Calculated properties

HSE06+D3 gives HoSc₁₅In₁₆S₄₈ in #1 a ρ of 3.89 g/cm³ and a formation energy with respect to competing phases of 53 meV atom⁻¹.
r2SCAN+U predicts that Ca7Ni12TiO32 in Cm has a ρ of 4.51 g/cm³ and a formation energy with respect to competing phases of 58 meV atom⁻¹.
DFT-r2SCAN gives ScZn₂Ge₂ in #63 a ρ of 6.45 g/cm³, a formation energy with respect to competing phases of 29 meV atom⁻¹, a cohesion energy of 3.30 eV/atom and a density of states at the Fermi energy of 0.24 per eV per atom.
r2SCAN+rVV10 gives defect chalcopyrite zinc aluminum selenide a ρ of 4.35 g/cm³, a formation energy with respect to competing phases of -29 meV atom⁻¹ and a cohesion energy of 3.83 eV/atom. Measurements on ZnAl2Se4 (I-4) find a density of 4.37 g/cm³ (chalcopyrite type).
DFT-r2SCAN predicts that GeSiO₄ in #82 has a ρ of 2.98 g/cm³, a formation energy with respect to competing phases of 50 meV atom⁻¹ and a cohesion energy of 5.69 eV/atom.
r2SCAN+rVV10 predicts that V₂TeSe₃ in #6 has a ρ of 5.91 g/cm³, a formation energy with respect to competing phases of 74 meV atom⁻¹, a cohesion energy of 4.18 eV/atom and a density of states at the Fermi energy of 0.40 per eV per atom.
DFT-r2SCAN gives LiHoW2O8 in P2/c a ρ of 7.66 g/cm³ and a formation energy with respect to competing phases of -19 meV atom⁻¹.
r2SCAN+rVV10 predicts that HgSnS in P21/m has a ρ of 7.11 g/cm³, a formation energy with respect to competing phases of 92 meV atom⁻¹, a cohesion energy of 2.68 eV/atom and a density of states at the Fermi energy of 0.04 per eV per atom.
DFT-r2SCAN gives La₂Pd₅Ge₂ in #123 a ρ of 9.20 g/cm³, a formation energy with respect to competing phases of 27 meV atom⁻¹, a cohesion energy of 4.86 eV/atom and a density of states at the Fermi energy of 0.46 per eV per atom.
DFT-r2SCAN gives Ge2Nb2O7 in P21 a ρ of 4.88 g/cm³, a formation energy with respect to competing phases of 125 meV atom⁻¹ and a cohesion energy of 5.89 eV/atom.
DFT-r2SCAN predicts that NaPd₆Zn₂ in #136 has a ρ of 9.83 g/cm³, a formation energy with respect to competing phases of 92 meV atom⁻¹, a cohesion energy of 3.47 eV/atom and a density of states at the Fermi energy of 0.43 per eV per atom.
r2SCAN+rVV10 gives Cu₃PTe₄ in #121 a ρ of 6.03 g/cm³, a formation energy with respect to competing phases of 59 meV atom⁻¹, a cohesion energy of 3.26 eV/atom and a density of states at the Fermi energy of 0.12 per eV per atom.
DFT-PBEsol predicts that URu₂Zn in #123 has a ρ of 13.63 g/cm³, a formation energy with respect to competing phases of -95 meV atom⁻¹ and a density of states at the Fermi energy of 0.57 per eV per atom.
DFT-r2SCAN predicts that LaAsTe in #62 has a ρ of 6.54 g/cm³, a formation energy with respect to competing phases of -47 meV atom⁻¹ and a cohesion energy of 4.53 eV/atom.
DFT-r2SCAN predicts that Zr6CN5 in C2/m has a ρ of 7.12 g/cm³, a formation energy with respect to competing phases of 1 meV atom⁻¹, a cohesion energy of 7.29 eV/atom and a density of states at the Fermi energy of 0.27 per eV per atom.
DFT-r2SCAN gives Zn2Mn3O8 in P4332 a ρ of 5.16 g/cm³ and a cohesion energy of 4.64 eV/atom. Experimentally, Zn2Mn3O8 (ordered spinel) has a density of 5.06 g/cm³ (X-ray density).